Formula	Case	Functional	Remark	Result
polar Pca2₁ ZrO₂ containing Al on 6.25% of cation sites together with compensating O-site vacancies on 1.56% of O sites	biaxially strained (0%) (111) film, single Zr₃₀Al₂O₆₃ SQS, coherent polarization reversal, O-crossing path through Pbcm (cation planes traversed)	HSE06 on r2SCAN+rVV10 geometries	-	computed E_gap (at the transition state) 4.90 eV
tetragonal polymorph of Hf₀.₅Zr₀.₅O₂ (P42/nmc) with silicon replacing 6.25% of the host cations	ε_xx = ε_yy = +3% referred to the polar phase's (111) plane, this phase's own lowest-energy orientation, one SQS realization, Hf₁₅Zr₁₅Si₂O₆₄	HSE06 on r2SCAN+rVV10 geometries	not checked against measurements; the tetragonal cell is distorted, and is tetragonal only on average	computed E_gap (counting any defect levels) 5.74 eV